an O vacancy near the interface of HfO2/SiO2 on Si(001) (model 2), 2.4 Å into the amorphous SiO2 from interface 3, the second interface of SiO2 with HfO2, at a site bonded to 2 Si by HSE (remark: one site in one model; shallow levels aren't counted) -> stable charge state throughout the Si band gap 0.00 e
interstitial H near the interface of Si3N4 on Si(001), 1.5 Å into the amorphous Si3N4 from interface 2, bonded to 1 N at charge +1, bonded to 1 Si at charge -1 by HSE (remark: one site in one model; shallow levels aren't counted) -> stable charge state throughout the Si band gap 1 e
Si dangling bond (backed by two O and one Si) with added F near the interface of SiO2 on Si(001) (model 2), within non-crystalline SiO2, 0.9 Å from interface no. 1 by HISS (remark: one site in one model; shallow levels aren't counted; a lower structure may be missing) -> stable charge state throughout the Si band gap 0.00 e